First-principles data

Compound; System; Method; Remark; Result
perovskite-phase BaZrO3 with Ga occupying 1 of the Zr sites and F occupying 1 of the O sites in 8 formula units; lowest in energy of the arrangements tried, cell shape and volume relaxed, space group P4; r2SCAN+rVV10; not checked against measurements; "average length of the bonds to barium 2.944 Å; shortest bond distance involving barium 2.859 Å; effective co-ordination number of barium 11.9; maximum Ba displacement from the ideal position 0.06 Å; average length of the bonds to zirconium 2.091 Å; shortest bond distance involving zirconium 1.984 Å"
β-Si3N4(0001) with 6.0 NH2 and 6.0 NH per nm²; reaction N-H* + SiH2Me2 → N-SiHMe2* + H2 (first ligand exchange), 1.50 nm² cell; RPBE//r2SCAN+rVV10; not checked against measurements; "adsorption energy prior to reaction (negative values indicate binding) 0.18 eV; E(separated products) − E(separated reactants) -0.04 eV; ΔE from infinitely separated reactants to infinitely separated products for the best of the sites tested -0.14 eV; reaction energy ΔEr before product desorption, referenced to the separated reactants -0.02 eV; desorption energy E_des of the gaseous product -0.02 eV"